NpCs₄F₁₀ [I4/m] | r2SCAN+U | m(Np): 1.00 μ_B
VSn₂TlF₈ [P1̄] | r2SCAN+U | m(V): 1.54 μ_B
MgCrSnCl6 [Cc] | r2SCAN+U+rVV10 | m(Cr): 3.44 μ_B
TiSc₈ [I4/mmm] | DFT-r2SCAN | m(Ti): -1.55 μ_B
NaCu2MnCl6 [C2/c] | r2SCAN+U | m(Cu): -0.32 μ_B | m(Mn): 4.39 μ_B
RhNa₃F₇ [Cm] | DFT-r2SCAN | m(Rh): 0.56 μ_B
HfTa3Mn8 [P3m1] | DFT-r2SCAN | m(Hf): -0.20 μ_B
PdMgNaCl₆ [C2/c] | DFT-r2SCAN | m(Pd): 0.55 μ_B
Fe7Co [R-3m] | DFT-r2SCAN | m(Co): 1.94 μ_B
Ga₂AgSe₄ [I4̄] | r2SCAN+rVV10 | m(Ag): 0.09 μ_B | m(Se): 0.08 μ_B
PtAm [Cmcm] | DFT-r2SCAN | m(Am): 6.31 μ_B | m(Pt): -0.10 μ_B
Zr3RuAl3Si2 [P-62m] | DFT-r2SCAN | m(Zr): 0.06 μ_B
ordered Y₃In₀.₅Al₀.₅ [P4/mmm] | DFT-r2SCAN | m(In): -0.08 μ_B | m(Al): -0.07 μ_B
Np₂PdRbSe₄ [Cmcm] | r2SCAN+rVV10 | m(Pd): -0.17 μ_B | m(Np): 3.54 μ_B
CoMgO₃ [Pnma] | r2SCAN+U | m(Co): 0.95 μ_B
MoRbBr₆ [C2/c] | r2SCAN+U+rVV10 | m(Mo): 1.09 μ_B